r²SCAN predicts that Zn4Cu3Pd2 in C2/m, monoclinic has a free-carrier plasma frequency of 7.50 eV, an rms Fermi velocity ⟨v_F²⟩^(1/2) of 10.5 ×10⁵ m/s, a ρ_0λ product of 9.55 ×10⁻¹⁶ Ω m², a minimum plasma energy ħω_p of 6.54 eV, a plasma frequency along the direction where it is highest of 8.39 eV and a product of bulk resistivity and mean free path (ρ_0λ) along the optimal axis of 7.85 ×10⁻¹⁶ Ω m².
r²SCAN gives Mg2LaGeSi in I4mm, tetragonal an absorption cross section per unit volume of a small sphere in water from 400 to 700 nm of 15 μm²/μm³ and an absorption cross section per unit volume of a small sphere in water from 700 to 1350 nm of 5.5 μm²/μm³.
r2SCAN+rVV10 predicts that hexagonal BiK3 in P6_3/mmc, hexagonal has a formation enthalpy of -0.5 eV/atom. In the lab, it shows a formation enthalpy of -226.5 kJ/mol.
r2SCAN+rVV10 gives Sn2Cd3Rb2S8 in P-1, triclinic a rubidium 4p occupation number per atom of 6.0, a band center ε_4p − E_VBM of occupied Rb states of -9.92 eV, a cadmium 4d occupation number per atom of 10, a band center ε_4d − E_VBM of occupied Cd states of -7.65 eV, a tin 5s occupation number per atom of 1.2 and a band center ε_5s − E_VBM of occupied Sn states of -7.93 eV.
r²SCAN gives BiBa3RbO6 in R-3c, rhombohedral a Bader partial charge averaged over Rb sites of 0.79 e, a Bader partial charge averaged over Ba sites of 1.57 e, a Bader partial charge averaged over Bi sites of 2.41 e and a Bader partial charge averaged over O sites of -1.32 e.
r2SCAN+rVV10 predicts that C22H30CoN12O8 in P-1, triclinic has a mean atomic volume of 9 Å^3/atom.
r2SCAN+rVV10 gives ordered Ga0.5Al0.5Te in P-6m2, hexagonal a valence-band separation E_v1 − E_v2 of 0.95 eV.
r2SCAN+rVV10 shifted to the HSE06 gap predicts that InSr2S4 in P-1, triclinic has a zero-frequency electronic refractive index of 2.22, a clamped-ion dielectric permittivity ε(∞) of 4.95, an index of refraction at 589 nm of 2.32, a long-wavelength Δn of 0.057, an optical birefringence at 589 nm of 0.065 and an Abbe value of 17.
r²SCAN gives Na2TeO3 in P2_1/c, monoclinic a Bader partial charge averaged over Na sites of 0.88 e, a Bader partial charge averaged over Te sites of 2.24 e and a Bader partial charge averaged over O sites of -1.33 e.
r²SCAN predicts that Mo6RbSe7 in R-3, rhombohedral has a principal EFG component V_zz at the Rb site of 1.43 ×10²¹ V/m², a (V_xx − V_yy)/V_zz at the Rb site of 0.00, a Rb quadrupolar coupling magnitude of 4.61 MHz and a frequency of the uppermost Rb NQR line of 2.30 MHz.
r²SCAN predicts that Au8Al in I4/mmm has a Bader volume averaged over Au sites of 18.4 Å3 and a Bader volume averaged over Al sites of 7.7 Å3.
r²SCAN gives Fe4Ta in I4/m, tetragonal a stiffness matrix element C11 of 271 GPa, a stiffness matrix element C12 of 136 GPa, a stiffness matrix element C13 of 148 GPa, a stiffness matrix element C33 of 231 GPa, a stiffness matrix element C44 of 79.8 GPa and a stiffness matrix element C66 of 64.1 GPa.
r2SCAN+rVV10 predicts that W3Te2Se4 in P-6m2, hexagonal has an electron effective mass of 0.48 m_0.
r²SCAN predicts that Cu6IO8Br in Fm-3m has a Bader volume averaged over Cu sites of 10.7 Å3, a Bader volume averaged over I sites of 13.6 Å3, a Bader volume averaged over Br sites of 31.8 Å3 and a Bader volume averaged over O sites of 11.0 Å3.
r²SCAN gives Zr3Al5 in Cmcm a real part ε_1 of the complex permittivity for 633 nm light of 4.8 and an imaginary part of the dielectric constant at a wavelength of 633 nm of 18.
r2SCAN+rVV10 gives TmNdK2S4 in P2/m, monoclinic (remark: 4f levels left out) a theoretical minimum direct band gap of 2.54 eV.